DFT results

With mBEEF, we obtain for monoclinic Pt₅Ni₄ (C2/m, monoclinic) a mean density of states in a window of roughly ±0.2 eV centred on E_F of 0.841 states/eV per atom, a near-E_F spin polarization of -39.16 % and a max. atomic spin moment m_s of 1.108 μ_B.
Calculations on the As_Te defect in trigonal Pb₂CdSeTe₂ (P3̄m1, trigonal) (1 of 8 replaced) with HSE (remark: doubtful: a hybrid seldom loses a moment, so this one has probably kept a false state from its start) yield a computed widest band gap in the vicinity of the Fermi level of 0.427 eV, a computed energy of the lowest unoccupied state relative to the highest occupied state of 0.000 eV, a total spin moment per cell of 0.000 μ_B and a max. atomic spin moment m_s of 0.000 μ_B.
Calculations on orthorhombic Ca₄MgTeS₄ (Immm, orthorhombic) with optB88-vdW yield an E_form of -2.19 eV atom⁻¹.
Calculations on a (0001)-cut slab of AuCu₂Sn₄ (ca. 9 Å thick, in the ordered crystal's own setting) with GGA-PBEsol yield a unit-cell edge length a of 4.350 Å, a mean nearest-neighbour distance of 2.678 Å and a thickness t measured between outermost atomic centres of 7.166 Å.